DFT results

r2SCAN+SOC predicts that the (11-20) surface of GeSi6C (space group R3m) (3.7 Å film) has an electron affinity (EA) of 4.48 eV. DFT-r2SCAN gives the (010) surface of monoclinic KBr2 (space group C2/m) (7.4-Å-thick slab) an electron affinity (EA) of 3.81 eV. DFT-HSE06 predicts that the (110) surface of cubic SnCa2 (10.6-Å-thick slab) has an electron affinity (EA) of 2.72 eV. DFT-HSE06 predicts that the (001) surface of PbSeO4 (space group P21/c) (10.5 Å film) has an electron affinity (EA) of 3.40 eV. DFT-r2SCAN predicts that the (010) surface of monoclinic RbCl2F (space group Cm) (11.5-Å-thick slab) has an electron affinity (EA) of 3.27 eV. DFT-HSE06 predicts that a neutral Br-on-Cl antisite in a sheet of Bi2O2ClBr (under -2% of biaxial strain in its plane, 24-atom cell) has an electron affinity (EA) of 4.13 eV. DFT (LDA) predicts that the (11-20) surface of CaGeO3 (space group R-3) (5.2 Å film) has an electron affinity (EA) of 3.09 eV. HISS predicts that the (010) surface of orthorhombic CuSbS (space group Pnma) (5.9-Å-thick slab) has an electron affinity (EA) of 4.22 eV.